1. monoclinic ordered Sc0.125Al0.875N (space group No. 8), Re_Sc, alloy with ordered site occupancies: r²SCAN (remark: this charge state isn't settled) nearest-neighbor Re-N distance (charge state -1) 2.06 Å, rhenium displacement from the lattice site in the -1 charge state 0.27 Å